Calculated properties

AlIrRhZn [F-43m, No. 216], rhodium-site platinum (Pt_Rh), 1 out of 8 by optPBE-vdW -> density of states within about 0.4 eV of the Fermi energy 0.284 states/eV per atom
CaGePt [P31m, No. 157], neutral platinum monovacancy (V_Pt) (next to 3 Ca and 6 Ge), calculated in a cell of 27 atoms by PBEsol -> density of states within about 0.4 eV of the Fermi energy 0.530 states/eV per atom